DFT results

Ra$_{2}$Sr$_{4}$NiPdO$_{10}$ in C2/m; GGA-PBEsol (remark: doubtful); near-Fermi-level density of states (DOS, window half-width ≈ 0.4 eV) 0.668 states/eV per atom
Ta$_{2}$Ge in Pnma, aluminum dopant on a germanium site, substituted fraction x = 1/8; HSE06; near-Fermi-level density of states (DOS, window half-width ≈ 0.4 eV) 0.274 states/eV per atom
ε-Fe$_{5}$Al$_{8}$, antimony dopant on an aluminum site (12-fold site), substituted fraction x = 1/16; HSE12; near-Fermi-level density of states (DOS, window half-width ≈ 0.4 eV) 0.253 states/eV per atom; spin polarisation near the Fermi level -9.68 %; largest local spin magnetic moment μ$_{spin}$ 2.826 Bohr magnetons
Cu$_{14}$AlSn in Amm2, neutral interstitial boron atom, 48-atom simulation cell; vdW-DF2; near-Fermi-level density of states (DOS, window half-width ≈ 0.4 eV) 0.285 states/eV per atom
Ba2Au5Ag5 in Pmmm; optB86b-vdW; near-Fermi-level density of states (DOS, window half-width ≈ 0.4 eV) 0.399 states/eV per atom
Pd$_{2}$Au$_{8}$InSn in P$\bar{1}$; SCAN+rVV10; near-Fermi-level density of states (DOS, window half-width ≈ 0.4 eV) 0.310 states/eV per atom
Ta2Ni5 in C2/c; GGA-PBEsol; near-Fermi-level density of states (DOS, window half-width ≈ 0.4 eV) 0.838 states/eV per atom
La$_{3}$IrPt$_{2}$ in C2/m; r²SCAN; near-Fermi-level density of states (DOS, window half-width ≈ 0.4 eV) 0.574 states/eV per atom